Computed values

The Mn_Ga defect in InGaZnO₄ (space group No. 10) (ordered-cation model, N↑ − N↓ equivalent to 3 μB at q = +1 and 4 μB at q = 0) was studied in DD-r2SCAN (remark: such values missed their lab check), where its Eem for electron capture at q = +1 (vertical, if radiative) equals 1.28 eV, its vertical electron photoionization energy of the defect in charge state 0 equals 3.88 eV, its Eem^vert (h⁺ capture, initial q = 0) equals 0.20 eV and its vertical photoionisation energy for hole release from charge state +1 equals 2.80 eV.
Mo(110) with adsorbed SiBr was studied in rev-vdW-DF2, where its adsorbate net charge from Bader charge analysis equals -0.37 e, its ΔWF on adsorption, 1.12 nm² per adsorbate equals 0.28 eV and its top harmonic vibrational frequency of the adsorbed species equals 489 1/cm.
the aqueous [Pb(HO₂)(H₂O)₅]⁺ ion (pentagonal pyramidal, singlet, ligand bound by 1 O, protonated at O; ligand, in any protonation state: peroxide) was studied in ωB97M-V/SMD//B3LYP-D4 with 12 explicit outer waters, where its net IAO charge on the outer-sphere waters equals 0.17 e.
Within r2SCAN-D4/SMD//B3LYP-D4, the aqueous cleavage of the Si-Si bond of SiH2(OH)-Si(OH)3 (a cluster model of silicon) by OH⁻ (3 further explicit waters, etchant at 1 mol/L, associative path) (remark: this method missed its lab check) is found to have an effective activation Gibbs energy at 25 °C (maximum rise above the lowest preceding minimum, reactants included) of 69.4 kJ/mol and a log10 of the Eyring rate constant per bond (s⁻¹) at 25 °C and 1 M etchant of 0.6.
The reaction [C5H13O2Si]* + Ru(tmm)(CO)3 → [C5H13O2Si]Ru(tmm)(CO)2* + CO (Ru(tmm)(CO)3 = tricarbonyl(trimethylenemethane)ruthenium) at a full inhibitor layer of trimethoxy(propyl)silane (bound by Si(nPr)(OMe)3 + H* → SiC5H13O2* + CH4O; 2.0 per nm²) on amorphous TiO₂ with 4.1×10¹⁴ OH/cm² (supercell area 1.46 nm², p_gas = 10 Pa) was studied in transition-state theory on r2SCAN+rVV10 (remark: not checked against measurements; an unconfirmed saddle; one patch of a glass that a learned potential made; with estimated vibrations), where its common logarithm of the net per-site reaction rate in s⁻¹ at 150 °C, competition from other reactions ignored equals -14.0, its common logarithm of the net per-site reaction rate in s⁻¹ at 250 °C, competition from other reactions ignored equals -11.5 and its common logarithm of the net per-site reaction rate in s⁻¹ at 350 °C, competition from other reactions ignored equals -9.8.
the gas-phase dissociation CoCp(N2)⁺ → CoCp + N2⁺ was studied in ωB97M-V//ωB97X-D3(BJ) (remark: not checked against measurements), where its dissociation energy at 0 K equals 10.06 eV.
Within r2SCAN+rVV10, the reaction Ru(C5H5)* + H2 → RuH(C5H5)* + H* (with that H on an atom that held the fragment) on amorphous HfO2 with 6.7 OH per nm², carrying the product of O-H* + RuCp2 → O-Ru(C5H5)* + CpH (A = 1.19 nm² per cell) (remark: not checked against measurements; one patch of a glass that a learned potential made) is found to have a transition-state energy referenced to the reactants at infinite separation of 0.50 eV and a reaction energy from the separated reactants to the adsorbed products of 0.47 eV.
Within scalar-relativistic r2SCAN, the oxygen–fluorine neutral-atom pair in isolation (energetically most favorable electronic state identified) is found to have a HOMO energy at 0.8 Å of -1.84 eV, a HOMO energy at 0.9 Å of -3.23 eV, a HOMO energy at 1 Å of -4.54 eV, a HOMO energy at 1.1 Å of -5.64 eV and a HOMO energy at 1.2 Å of -6.53 eV.
Within transition-state theory on rev-vdW-DF2//r2SCAN+rVV10, the reaction [C6H4N3]* + MoO2Cl2 → Cl* + [C6H4N3]MoO2Cl at a full inhibitor layer of benzotriazole (bound by benzotriazole + NH2* → C6H4N3* + NH3; 3.4 per nm²), less one molecule per cell, on NH₂/NH-terminated amorphous Si₃N₄ (4.3 NH₂/nm², 4.3 NH/nm²) (supercell area 1.16 nm², p_gas = 10 Pa) (remark: not checked against measurements; from a constrained structure, not a true saddle; its edge-sharing tetrahedra may be unusually reactive; one patch of a glass that a learned potential made; the slab has a lower form; with estimated vibrations) is found to have an Arrhenius Ea of the reaction from the adsorbed state at 400 °C of 1.16 eV, a log k (base 10, k in s⁻¹) for the surface reaction from the adsorbed state at 400 °C of 4.6, a base-10 logarithm of the reverse rate coefficient in s⁻¹ at 400 °C of 11.0 and a decadic logarithm of the reaction probability per incident molecule at 400 °C of -6.3.
scission of SiCl₃F* into SiCl₃* and F* on the (011) face of PtSi terminated by Si (axes b < a < c) was studied in RPBE//rev-vdW-DF2 (remark: not checked against measurements), where its ΔEr (each adsorbed species calculated separately) equals -1.21 eV.
Within r2SCAN+rVV10, one Ar atom in amorphous phase of Si₂N₂O (static, min.-energy site, 1 cell, d(center–nearest atom) = 2.65 Å in pristine glass, min. contact d(Ar···N) = 2.79 Å) (remark: a learned potential made the glass; bonds of the glass change; counted from a lower form of the glass) is found to have a QTAIM charge of Ar of -0.03 e, a maximum displacement d_max of any glass atom of 1.34 angstrom and a deformation energy of the glass of 0.07 eV.
Within ωB97M-V/C-PCM//B3LYP-D4, the aqueous cleavage of the Si-Si bond of SiF-Si at a corner of a ten-atom cage cut from silicon and capped with H, as on a (111) face (a cluster model of silicon) by HF (associative pathway, 3 additional explicit waters, etchant concentration 1 mol/L) (remark: this method missed its lab check) is found to have a G_rel of the reactant complex (RC) at 25 °C, with the infinitely separated reactants set to zero of 33.7 kJ/mol, a Gibbs activation energy ΔG‡ of TS1 measured from the separate reactants (2 H transfers with formation of the Si-F bond, 25 °C) of 70.5 kJ/mol, a Gibbs free energy of the first intermediate (adduct) relative to the separated reactants at 25 °C of 69.9 kJ/mol, a G(INT2) − G(separated reactants) at 25 °C (bond broken, new group on the center) of 102.4 kJ/mol, a G(TS3, H transfer) − G(isolated reactants) at 25 °C of 117.3 kJ/mol and a relative Gibbs energy of the post-reaction complex (25 °C, separated reactants as zero) of -54.1 kJ/mol.
Within r2SCAN on r2SCAN+rVV10 geometries, intact adsorbed CO on bare AlN(10-10) (coverage 1.08 per nm²) is found to have a vacuum level with the adsorbate relative to that of the adsorbate-free surface of -0.11 eV.
The reaction B-N + H2 → B-H + H-N of one molecule with one B-N bond in amorphous SiBCN containing 8 atomic percent hydrogen (modeled as Si₂₈B₂₄N₅₄C₈H₁₀) (for a typical B–N bond of 1.46 Å, with 2 N and 1 C neighbors on the attacked B and 2 B and 1 Si on the leaving N, whose other bonds make angles of 113° and 137° with this bond) was studied in r2SCAN on r2SCAN+rVV10 geometries (remark: not checked against measurements; the glass is a bond-switching model; this glass's gap and easiest reactions may be those of defects), where its E(pre-reaction complex) − E(empty glass) − E(free molecule) equals -0.06 eV.
Within PBEsol ΔSCF on r2SCAN+rVV10 geometries, a surface Ru atom (bonded to 9 Ru, and to S of the adsorbate; level with the adsorbate-free surface's top heavy atom; one of 2 alike) beside intact adsorbed BuSH on bare Ru(0001) slab (surface coverage 0.99 nm⁻²) (remark: its lab check passed, but had no case like this; at best metastable, as a reacted form is lower) is found to have a BE(Ru 3d5/2) relative to the Fermi edge with single-line experimental calibration of 279.77 eV and a Ru 3d5/2 chemical shift referenced to the substrate's own Ru 3d5/2 line of -0.22 eV.
Within scalar-relativistic Hartree-Fock, the sodium–rubidium neutral-atom pair in isolation (lowest-energy electronic solution found, head-on encounter, energy as ECM) (remark: not checked against measurements) is found to have a distance of closest approach r0 at E = 1 eV of 2.602 angstrom, a distance of closest approach r0 at E = 3 eV of 2.076 angstrom, a distance of closest approach r0 at E = 10 eV of 1.642 angstrom, a distance of closest approach r0 at E = 30 eV of 1.305 angstrom, a distance of closest approach r0 at E = 100 eV of 0.947 angstrom and a distance of closest approach r0 at E = 300 eV of 0.700 angstrom.
a missing O atom at the (100) 180° domain wall of ferroelectric orthorhombic Hf₀.₅Zr₀.₅O₂ (space group Pca2₁) (with the tetragonal pattern reversed and the polar layers in register, cations ordered in planes that alternate along c, charge +1, defect at (0.25, 0.75, 0.25) of the non-polar parent's cell, 3-fold O site, one defect per 51 Å² of wall, wall moving with oxygen crossing the cation plane) was studied in PBEsol on r2SCAN+rVV10 geometries (remark: not checked against measurements), where its domain-wall motion barrier without the defect, for the same wall area equals 0.116 eV.
Within detailed balance with unit sticking on r2SCAN+rVV10//rev-vdW-DF2, MoOCl₄ surface species on an MoSi₂(112) slab (tetragonal, Si-terminated) (remark: the same calculation in rev-vdW-DF2 missed its lab check on binding energies; the surface itself rearranges) is found to have a log10 of the desorption rate constant in s⁻¹ at 200 °C of -16.9, a log10 of the desorption rate constant in s⁻¹ at 300 °C of -11.0 and a log10 of the desorption rate constant in s⁻¹ at 400 °C of -6.9.
the silicon–iodine neutral-atom pair in isolation (lowest state found, E(AB) − E(A) − E(B)) was studied in scalar-relativistic CCSD(T) (remark: not checked against measurements), where its interaction energy at a separation of 1.6 Å equals 11.68 eV, its interaction energy at a separation of 1.8 Å equals 2.959 eV, its interaction energy at a separation of 2 Å equals -1.017 eV and its interaction energy at a separation of 2.2 Å equals -2.623 eV.
neutral aqueous hydrolysis of B(OH)₂–NHSiH₃ (a cluster mimicking SiBN) at the B–N bond (associative reaction in pure water with 3 more waters included explicitly) was studied in ωB97M-V/SMD//B3LYP-D4 (remark: this method missed its lab check), where its electronic energy change on forming the reactant complex from the isolated reactants equals -28.5 kJ/mol, its electronic energy of transition state 1 (boron–oxygen bond formation) referenced to the infinitely separated reactants equals 14.4 kJ/mol, its relative electronic energy of the first intermediate (adduct, separated reactants = 0) equals 12.0 kJ/mol, its electronic energy of TS2 (3 H transfers) relative to the separated reactants equals 38.5 kJ/mol, its electronic energy of the second reaction intermediate (adduct) measured from the reactants at infinite separation equals -33.8 kJ/mol and its relative electronic energy of TS3 (B-N scission, separated reactants set to zero) equals -19.4 kJ/mol.
Within r2SCAN, the (Hᵢ + Hᵢ) complex in alpha-quartz SiO₂ (charge 0, C2 symmetry, atom: one of the defect's two H, with 1 H as neighbours) is found to have an Einstein wavenumber ν̃_E in the stiffest direction with the remaining atoms held fixed of 3215 1/cm, an Einstein wavenumber along the intermediate principal axis (all other atoms fixed) of 833 1/cm and a lowest vibrational wavenumber from the single-atom partial Hessian (all other atoms frozen) of 483 1/cm.
SiH₂I₂/Rh(111), clean surface (coverage 1.01 per nm², reacted: split into SiH (on Rh), H (on Rh) and 2 × I (on Rh), 1 Si-H and 2 I-Si bonds opened) was studied in r2SCAN+rVV10 (remark: this method missed its lab check), where its reaction energy for chemisorption from the gas, with reaction at the surface (negative = exothermic) equals -6.05 eV.
a free-standing (111) film of 6 cation layers cut from cubic (fluorite, Fm-3m) CeO2 (bare) was studied in r2SCAN+rVV10 (remark: not checked against measurements; the k-mesh can miss a band edge), where its mean electron affinity χ of the two faces, referenced to the bulk conduction band minimum equals 4.49 eV.
Within PBEsol, polar orthorhombic (Pca21) Hf0.5Zr0.5O2 with Sc on 6.25% of the cation sites and compensating vacancies on 1.56% of the O sites ((001) film at -1% biaxial strain, one quasi-random Hf15Zr15Sc2O63 cell, lowest unconstrained path found for polarization reversal in 32 formula units) (remark: not checked against measurements; the path passes a structure below both polar states) is found to have an energy barrier to polarisation reversal, ΔEb of 28.8 meV per formula unit.